First-principles data

With HSE06 on r²SCAN geometries, we obtain for an O atom (bonded to 3 In and 1 Ga at 1.94 to 2.24 Å) in a-InGaZnO4 obtained at a quenching rate of 3 K ps⁻¹ (pristine, quenched model 4) (remark: such values missed their lab check; a learned potential made the glass) an electric quadrupole coupling constant C_Q of the O-17 nucleus of 1.39 MHz.